Calculated properties

calcium dioxide (CaO2) (C2/c), -4.5% (001) biaxial strain; PET-OMat-S (machine-learned potential); volume per atom 12.0 Å³/atom
NaAlSnTeSe3 (P1), at 4 GPa; optB86b-vdW; volume per atom 25.8 Å³/atom